DFT results

In2Al2PSb3 [R3m, no. 160]
functional: DFT (r2SCAN)
average DOS within approximately ±0.4 eV of the Fermi level: 0.045 states/eV per atom